ThNCl (space group P4/nmm) by r2SCAN+D4 → ρ 8.06 g/cm^3, energy above the convex hull of competing phases -323 meV/atom
Pd2ZrIn (space group Fm-3m) by r²SCAN → ρ 9.75 g/cm^3, energy above the convex hull of competing phases -27 meV/atom, cohesive energy per atom 4.82 eV per atom, DOS(EF) 0.66 per eV per atom
Pd3As (space group I-4) by r²SCAN → ρ 10.69 g/cm^3, energy above the convex hull of competing phases -23 meV/atom, cohesive energy per atom 4.16 eV per atom, DOS(EF) 0.38 per eV per atom; vs lab value: density = 10.88 g/cm³ (tetragonal, synthetic)
SeIBr2 (space group Imm2) by r2SCAN+rVV10 → ρ 4.59 g/cm^3, energy above the convex hull of competing phases 102 meV/atom, cohesive energy per atom 1.78 eV per atom, DOS(EF) 0.14 per eV per atom